Computed values

a-Sc₀.₉Mg₀.₁O₁.₂₄N₀.₁₄/GaP
functional: dielectric-dependent PBE0
remark: a learned potential made the glass; this method failed its lab check
calculated insulator gap: 4.809 eV

CoAl(110) on TaN-ended TaN(11−21) (ε-TaN structure)
functional: r2SCAN+rVV10
work of separation: 3.25 J/m²
work of adhesion (at most twice the metal's surface energy): 3.25 J/m²
contact angle: 77 degrees
spacing: 2.02 Å

Ca5Si3 on Si(110), with segregated B
functional: r2SCAN with HSE06 band edges
remark: this method failed its lab check
electron barrier: 0.67 eV
hole barrier: 0.45 eV

Zr5Ge3 on Si(001)
functional: r2SCAN
interface energy: 0.44 J/m²

crystalline Ta₃W–a-ZrO₂ interface, with 2 interfacial O atoms per nm²
functional: r2SCAN with HSE06 band edges
remark: a learned potential made the glass; doubtful
hole barrier: 4.036 eV

YPt₃(110) (Pm3̄m) deposited on BeS(110) (F4̄3m)
functional: r2SCAN+rVV10 with HSE06 band edges
remark: this method failed a lab check: a barrier's change between two metals on one substrate
electron barrier: 1.70 eV
hole barrier: 2.38 eV

amorphous Sc0.9La0.1O1.5 on GaN
functional: r2SCAN with hybrid band edges
remark: a learned potential made the glass; this method failed a lab check: barrier for electrons
electron barrier: 1.696 eV

Bi₄Te₃(101̄4) (R3̄m)/Ca₂AsI(0001) (R3̄m) interface
functional: r2SCAN+rVV10
work of separation: 0.31 J/m²
shortest distance across: 3.17 Å
interface dipole: -0.37 eV

P63/mmc Pt2B(0001) on Pnma YScO3(001)
functional: r2SCAN+rVV10
remark: this method failed a lab check: work of separation
work of separation: 1.94 J/m²

amorphous Ti0.8Ta0.2O2.1 on 4H-SiC
functional: dielectric-dependent PBE0
remark: a learned potential made the glass
calculated insulator gap: 4.865 eV

TiP₂S₆(100) (Fdd2) covered by InN(101̄0) (P6₃mc)
functional: r2SCAN+rVV10 with HSE06 band edges
valence offset (film less substrate): 0.40 eV
conduction offset (film less substrate): -1.24 eV

AgAlS₂(101) (I4̄2d) covered by LaVO₄(011) (P2₁/c)
functional: r2SCAN+rVV10 with HSE06 band edges
valence offset (film less substrate): -3.02 eV
conduction offset (film less substrate): -1.09 eV